First-principles data

A defect pair of potassium in an interstitial position and substitutional gallium on the silicon site in alpha-quartz O2Si (P3221, no. 154) (charge +1, spin 1/2, about C1 symmetry, nucleus: Si with 4 O at 1.59 to 1.69 Å, 1.69 Å from the atom with the most spin) was studied in HSE06 (remark: HSE06, which gave the structure, may spread the hole too far; the isotropic part lacks core polarization), where its weakest principal silicon-29 hyperfine coupling equals 24.7 MHz, its ²⁹Si hyperfine parameter A_2 (principal values ordered by magnitude) equals 26.8 MHz and its silicon-29 hyperfine interaction along the principal axis of strongest coupling equals 27.2 MHz.

Within HSE06, a defect pair of nickel in an interstitial position and a substitutional zinc impurity in Si (charge 0, spin 1, about C3v symmetry, nucleus: Si with 4 Si at 2.36 to 2.37 Å, 2.97 Å from the atom with the most spin, mean of 3 alike) (remark: the ground state is unsure; the isotropic part lacks core polarization) is found to have a weakest principal silicon-29 hyperfine coupling of -8.96 MHz, a ²⁹Si hyperfine parameter A_2 (principal values ordered by magnitude) of -9.97 MHz and a silicon-29 hyperfine interaction along the principal axis of strongest coupling of -12.5 MHz.

Within HSE06, Si on Hf's site next to Ti on Hf's site in monoclinic HfO2 (P21/c) (charge +1, spin 1/2, about C1 symmetry, nucleus: Si with 5 O at 1.70 to 1.88 Å, part of the defect, 1.77 Å from the atom with the most spin) (remark: a lower, rearranged state exists; the isotropic part lacks core polarization) is found to have a weakest principal silicon-29 hyperfine coupling of 16.2 MHz, a ²⁹Si hyperfine parameter A_2 (principal values ordered by magnitude) of 17.6 MHz and a silicon-29 hyperfine interaction along the principal axis of strongest coupling of 18.0 MHz.

Within HSE06, a defect pair of substitutional titanium on the silicon site and silicon on the nitrogen site in beta-N4Si3 (charge +3, spin 1, on the N site with 3 Si at a mean 1.74 Å, about Cs symmetry, nucleus: Si with 4 N at 1.70 to 1.79 Å, 3.13 Å from the atom with the most spin, mean of 2 alike) (remark: the isotropic part lacks core polarization) is found to have a weakest principal silicon-29 hyperfine coupling of -1.58 MHz, a ²⁹Si hyperfine parameter A_2 (principal values ordered by magnitude) of -1.60 MHz and a silicon-29 hyperfine interaction along the principal axis of strongest coupling of -2.93 MHz.

Within HSE06, Al on Zr's site next to Si on Zr's site in monoclinic ZrO2 (P21/c) (charge 0, spin 1/2, about C1 symmetry, nucleus: Si with 4 O at 1.64 to 1.66 Å, part of the defect, 2.89 Å from the atom with the most spin) (remark: a lower, rearranged state exists; the isotropic part lacks core polarization) is found to have a weakest principal silicon-29 hyperfine coupling of 17.3 MHz, a ²⁹Si hyperfine parameter A_2 (principal values ordered by magnitude) of 18.8 MHz and a silicon-29 hyperfine interaction along the principal axis of strongest coupling of 19.6 MHz.